Calculated properties

1. Pd6YAs4 in P-6m2, No. 187: r²SCAN mean Bader atomic volume of yttrium 15.5 Å^3, mean Bader atomic volume of palladium 16.9 Å^3, mean Bader atomic volume of arsenic 17.3 Å^3
2. HfGeSe in P4/nmm, No. 129: r²SCAN mean Bader atomic volume of hafnium 13.6 Å^3, mean Bader atomic volume of germanium 18.9 Å^3, mean Bader atomic volume of selenium 24.0 Å^3
3. C15H13N3O5 in P-1, No. 2: r2SCAN+rVV10 mean Bader atomic volume of carbon 9.3 Å^3, mean Bader atomic volume of hydrogen 5.2 Å^3, mean Bader atomic volume of oxygen 15.8 Å^3, mean Bader atomic volume of nitrogen 11.2 Å^3
4. EuNa2F6 in Amm2, No. 38: r²SCAN mean Bader atomic volume of sodium 8.1 Å^3, mean Bader atomic volume of europium 12.8 Å^3, mean Bader atomic volume of fluorine 13.4 Å^3
5. Li3Mg2USe6 in C2/m: r²SCAN mean Bader atomic volume of lithium 4.0 Å^3, mean Bader atomic volume of magnesium 6.1 Å^3, mean Bader atomic volume of uranium 19.1 Å^3, mean Bader atomic volume of selenium 35.4 Å^3
6. Ca2YbAsCl3 in P4/mmm: r2SCAN+rVV10 mean Bader atomic volume of calcium 13.6 Å^3, mean Bader atomic volume of ytterbium 17.0 Å^3, mean Bader atomic volume of arsenic 38.8 Å^3, mean Bader atomic volume of chlorine 33.2 Å^3
7. ZnLaAsN in R3m, No. 160: r²SCAN mean Bader atomic volume of lanthanum 21.2 Å^3, mean Bader atomic volume of zinc 15.0 Å^3, mean Bader atomic volume of arsenic 30.1 Å^3, mean Bader atomic volume of nitrogen 16.8 Å^3
8. In3Co in Pnma, No. 62: r²SCAN mean Bader atomic volume of cobalt 15.5 Å^3, mean Bader atomic volume of indium 21.2 Å^3
9. Pd9In2Te in P4/mmm: r²SCAN mean Bader atomic volume of palladium 16.2 Å^3, mean Bader atomic volume of indium 14.7 Å^3, mean Bader atomic volume of tellurium 18.6 Å^3
10. Al2CuTe3I in Cm, No. 8: r2SCAN+rVV10 mean Bader atomic volume of copper 16.9 Å^3, mean Bader atomic volume of aluminum 8.4 Å^3, mean Bader atomic volume of tellurium 44.7 Å^3, mean Bader atomic volume of iodine 45.8 Å^3
11. TaNbCrRu in F-43m: r²SCAN mean Bader atomic volume of tantalum 14.8 Å^3, mean Bader atomic volume of niobium 13.8 Å^3, mean Bader atomic volume of chromium 13.0 Å^3, mean Bader atomic volume of ruthenium 19.3 Å^3
12. ScVB4 in P6/mmm: r²SCAN mean Bader atomic volume of scandium 9.2 Å^3, mean Bader atomic volume of vanadium 8.2 Å^3, mean Bader atomic volume of boron 8.8 Å^3